* rubidium aluminium molybdate (No. 12): DFT (r2SCAN) energy of formation -2.44 eV/atom
* cadmium complexed with phosphorus in GaN: HSE06 momentum matrix elements and transition energies radiative electron capture coefficient 0.518 10⁻¹³ cm³/s
* Si: the Si(001) surface with 3 Ge added, structure 4a8eaf: PBEsol energy from the start -0.74 eV
* Fe3ZnAlB3 (Cmcm): DFT (r2SCAN) calculated band gap 0.00 eV